DFT results

formula & space group & case & method & substitutional energy [eV] \\
\hline
PbCdSn$_{2}$Se$_{4}$ & P$\bar{1}$ & antimony atom occupying a lead lattice site, site fraction 1/4 & DFT-PBEsol & 1.10 \\